* baddeleyite (ZrO2), strontium substitutional on zirconium neighboring a silicon substitutional on zirconium (Sr_Zr–Si_Zr), charge -1, spin 1/2, about C1 symmetry, nucleus: O with 1 Si at 1.69 Å, 1 Zr at 2.18 Å and 1 Sr at 2.56 Å, 2.11 Å from the atom with the most spin: hybrid DFT (HSE06) (remark: this charge is never the stable one) principal component of A(¹⁷O) with the smallest absolute value -34.6 MHz, intermediate-magnitude principal value of the ¹⁷O hyperfine tensor -35.4 MHz, largest-magnitude principal value of the ¹⁷O hyperfine tensor -185 MHz, core-polarisation term of the isotropic ¹⁷O HFCC 42.3 MHz
* Rh in place of one Ir atom 1.8 Å below the Ir(100) surface: RPBE on rescaled rev-vdW-DF2 geometries (remark: the same calculation in rev-vdW-DF2 missed its lab check on pure metals; the real surface reconstructs, unlike this one) ΔE_sub (Rh from Rh(s), Ir to Ir(s)) -0.05 eV, segregation energy relative to the equivalent site 3.8 Å below the surface (negative if this site is favored) 0.04 eV
* non-crystalline In-Zn oxide of metal composition In:Zn = 2:1, Zn atom (bonded to 5 O; to 4 O without the defect; 2.66 Å from the defect) at interstitial H (charge -1; as a hydroxyl; nearest metals Zn at 2.5 Å, Zn at 2.7 Å, In at 2.7 Å, In at 3.0 Å and In at 3.0 Å): LAK on r2SCAN geometries (remark: such values missed their lab check; a learned potential made the glass; the structure isn't a minimum in HSE06; it may ionize in a larger cell; metals trap two of the electrons, and in HSE06 such forms are almost never as stable as charge +1; includes a lasting rearrangement of the glass) ⁶⁷Zn quadrupole coupling C_Q (eQV_zz/h) -25.0 MHz
* fourth intermediate in the aqueous cleavage of the Si-H bond of SiH2(NH2)-H (a cluster model of hydrogen-rich nitride or polysilazane) by OH⁻, 3 further explicit waters, etchant at 1 mol/L, associative path; at this point: with the bond broken and a new group on the center: ωB97M-V/SMD//B3LYP-D4 net atomic charge of the silicon centre from intrinsic atomic orbitals 1.34 e, q_IAO(leaving H) -0.58 e
* wurtzite GaN in P63mc, Hg on Ga's site, charge -1, atom: N with 3 Ga at 1.89 to 1.90 Å and 1 Hg at 2.23 Å, 2.2 Å from the defect: r2SCAN ΔSCF (remark: such values missed their lab check) change in nitrogen 1s binding energy from its perfect-crystal value -1.02 eV, initial-state contribution to the N 1s core-level shift relative to the perfect crystal -0.86 eV, ΔEB(N 1s) due to final-state effects (vs. the pristine host) -0.16 eV
* Ge4SeS3 in P-1, interstitial C, an ordered alloy, with the pure elements as reservoirs: r2SCAN+rVV10 with HSE06 band edges (remark: a lower state may be missing; not checked against measurements) ΔHf (EF = E_VBM + Eg/2) 2.85 eV, favoured charge state with the Fermi energy at the middle of the band gap -2 e
* one Cl atom replacing one O atom in amorphous In-Zn oxide (In:Zn atomic ratio 1:3), charge +1, as a chloride ion, with Cl bonded to Zn at 2.30 Å, In at 2.60 Å, In at 2.62 Å, Zn at 2.77 Å: DFT (r2SCAN) (remark: a learned potential made the glass) maximum harmonic wavenumber ν̃_max of the defect atoms, host held fixed 305 1/cm, Bader charge on that Cl atom -0.66 e
* gaseous SnH2Me, name: dihydrido(methyl)tin: binary-encounter-Bethe (BEB) theory on G0W0 levels//ωB97X-D3(BJ) (remark: not checked against measurements) total electron-impact ionization cross section at 10 eV 0.353 Å², total electron-impact ionization cross section at 12 eV 0.920 Å², total electron-impact ionization cross section at 15 eV 2.19 Å², total electron-impact ionization cross section at 20 eV 4.45 Å², total electron-impact ionization cross section at 30 eV 7.13 Å², total electron-impact ionization cross section at 50 eV 8.66 Å²
* TiC in Fm-3m, interstitial Ge: optB86b-vdW on r2SCAN geometries (remark: not checked against measurements; it pushes an atom of C off its site) heat of solution of Ge from bulk germanium 6.05 eV
* inward diffusion of O at the Al-terminated γ-TiAl(110) surface, indices of the four-atom cell, the most weakly bound atom of an adsorbed layer of 10.2 O atoms/nm² (7 per cell), with the others left on the surface, from its most stable site on the surface to that up to 2.15 Å deep: BEEF-vdW + harmonic transition-state theory on rescaled rev-vdW-DF2 geometries and vibrations (remark: not checked against measurements; the saddle leads to a state with another adatom moved) common logarithm of the first-order rate constant (s⁻¹) at 200 °C 4.3, common logarithm of the first-order rate constant (s⁻¹) at 300 °C 5.8, common logarithm of the first-order rate constant (s⁻¹) at 400 °C 6.9
* diamond-cubic Ge, hydrogen at an interstitial site neighboring substitutional tin (H_i–Sn_Ge), at the measured lattice, charge 0, spin 1/2, about C3v symmetry, nucleus: Sn with 4 Ge at 2.60 to 2.84 Å, part of the defect and with the most spin: hybrid DFT (HSE06) (remark: this charge is never the stable one; sensitive to the k-mesh) spin density integrated over the atom's Voronoi cell 0.270 electrons, Ns↑ − Ns↓ in the atom's PAW sphere 0.049 electrons, net p-electron spin within the atom's projector augmented-wave sphere 0.146 electrons
* amorphous In-Ga-Zn oxide (In:Ga:Zn = 4:1:1), O atom (neighbours Ga at 1.94 Å (which has 5 O), In at 2.11 Å (5 O), In at 2.13 Å (5 O)), defect-free, quenched sample 5, 1 eV broadening, energy scale calibrated to ZnO's measured peak: r2SCAN with a full core hole (remark: not checked against measurements; a learned potential made the glass) O K-edge absorption intensity at the top of peak 1 of 5 (as a cross section) 0.70 Mb, σ_peak (O K-edge, 2nd of 5 peaks) 0.78 Mb, O K-edge XANES peak cross-section (peak 3 of 5) 0.63 Mb, absolute height of the 4th of 5 oxygen K-edge XAS peaks 0.74 Mb, absolute height of the 5th of 5 oxygen K-edge XAS peaks 0.39 Mb